DFT results

PBEsol gives trigonal GaAl2PSb2 (space group P3m1) (under biaxial strain of +3.6% in the (0001) plane, other dimensions fixed) an energy relative to the unstrained cell of 26.45 meV/atom and a mean in-plane stress, positive in tension of 4.209 GPa.
LDA gives trigonal Mg2Cd2SSe3 (space group P3m1) (under biaxial strain of +2% in the (11-20) plane) an energy relative to the unstrained cell of 4.850 meV/atom and a mean in-plane stress, positive in tension of 1.542 GPa.
rVV10 predicts that rhombohedral Cu2SnCl6 (space group R3) (under biaxial strain of +1.5% in the (0001) plane) has an energy relative to the unstrained cell of 1.834 meV/atom and a mean in-plane stress, positive in tension of 0.801 GPa.
EAM (force field) predicts that tetragonal Ti3Cu4 (space group I4/mmm) (uniaxial strain ε = -1% along [001]) (remark: doubtful: it relaxed to a cell whose proportions differ from the given one's by over 8%) has an energy relative to the unstrained cell of 0.121 meV/atom and a uniaxial stress, positive in tension of -0.415 GPa.
PET-OMat-S (machine-learned potential) gives tetragonal CdMg4S4Se (space group I-4m2) (under biaxial strain of -4.5% in the (110) plane) an energy relative to the unstrained cell of 17.55 meV/atom and a mean in-plane stress, positive in tension of -2.712 GPa.
PBEsol gives orthorhombic CsRbLi2Zn2O4 (space group C222) (uniaxial strain ε = -2% along [001]) an energy relative to the unstrained cell of 2.070 meV/atom and a uniaxial stress, positive in tension of -2.316 GPa.
r2SCAN gives MgGaAlSeS2Te (space group P1) (+1.6% biaxial strain in the (001) plane) an energy relative to the unstrained cell of 1.777 meV/atom and a mean in-plane stress, positive in tension of 0.684 GPa.
HSE06 gives CrAs2 (space group C2/m) (+4.5% uniaxial strain along [001]) an energy relative to the unstrained cell of 23.39 meV/atom and a uniaxial stress, positive in tension of 11.24 GPa.
PET-OMat-S (machine-learned potential) predicts that orthorhombic Li2TaNbO6 (space group Amm2) (under biaxial strain of +0.5% in the (001) plane) has an energy relative to the unstrained cell of 0.304 meV/atom and a mean in-plane stress, positive in tension of 0.699 GPa.
r2SCAN gives rhombohedral KNaBa2Br6 (space group R3) (under biaxial strain of -0.75% in the (0001) plane) an energy relative to the unstrained cell of 0.297 meV/atom and a mean in-plane stress, positive in tension of -0.160 GPa.
PET-OMat-S+D3(BJ) (machine-learned potential) predicts that zincblende GaAs (uniaxial strain ε = +3.6% along [111]) has an energy relative to the unstrained cell of 11.12 meV/atom and a uniaxial stress, positive in tension of 4.288 GPa.
r2SCAN+D3(BJ) gives tetragonal NaH2N (space group P-421m) (under biaxial strain of -1.5% in the (001) plane) an energy relative to the unstrained cell of 0.846 meV/atom and a mean in-plane stress, positive in tension of -0.976 GPa.
PET-OMAD-S (machine-learned potential) gives triclinic Sn3As2SeS5 (space group P1) (under biaxial strain of +0.5% in the (010) plane) an energy relative to the unstrained cell of 0.188 meV/atom and a mean in-plane stress, positive in tension of 0.225 GPa.
rigid-ion Morse (force field) predicts that rocksalt CaO (space group Fm-3m) (strained +4.5% in shear between [110] and [001]) has an energy relative to the unstrained cell of 3.922 meV/atom and a shear stress of 2.055 GPa.
rigid-ion Morse (force field) gives rhombohedral BaTiO3 (+2.25% axial strain along [11-20] at fixed cross-section) (remark: doubtful) an energy relative to the unstrained cell of 5.903 meV/atom and a uniaxial stress, positive in tension of 6.415 GPa.
PBEsol gives monoclinic Ga2Se3 (under biaxial strain of +1.6% in the (001) plane) an energy relative to the unstrained cell of 2.788 meV/atom and a mean in-plane stress, positive in tension of 1.093 GPa.
SCAN gives cubic KTaO3 (space group Pm-3m) (strained +1.2% in shear between [001] and [110]) an energy relative to the unstrained cell of 0.634 meV/atom and a shear stress of 1.320 GPa.
PBEsol predicts that trigonal ZnS (space group P3m1) (strained +3.6% in shear between [0001] and [1-100]) has an energy relative to the unstrained cell of 2.279 meV/atom and a shear stress of 1.055 GPa.
MACE-MPA-0 (machine-learned potential) gives thortveitite-type Sc2Ge2O7 (space group C2/m) (+3% biaxial strain in the (100) plane, other dimensions held) an energy relative to the unstrained cell of 21.25 meV/atom and a mean in-plane stress, positive in tension of 8.332 GPa.
SCAN+rVV10 predicts that CdZn2SeTe2 (space group P2) (+2.4% uniaxial strain along [010]) has an energy relative to the unstrained cell of 2.586 meV/atom and a uniaxial stress, positive in tension of 1.639 GPa.
r2SCAN gives tetragonal BeO (space group I4/m) (under biaxial strain of +4.5% in the (001) plane, other dimensions fixed) an energy relative to the unstrained cell of 39.00 meV/atom and a mean in-plane stress, positive in tension of 16.05 GPa.
PBEsol predicts that CdPb2S3 (space group Immm) (-1.6% biaxial strain in the (001) plane) has an energy relative to the unstrained cell of 4.437 meV/atom and a mean in-plane stress, positive in tension of -1.908 GPa.
r2SCAN+D3(BJ) gives wolframite-type ScTaO4 (uniaxial strain ε = +2% along [100]) an energy relative to the unstrained cell of 2.450 meV/atom and a uniaxial stress, positive in tension of 3.490 GPa.
MACE-MPA-0+D3(BJ) (machine-learned potential) predicts that trigonal AcScTeO6 (space group P312) (uniaxial strain ε = -1% along [0001]) has an energy relative to the unstrained cell of 0.529 meV/atom and a uniaxial stress, positive in tension of -1.149 GPa.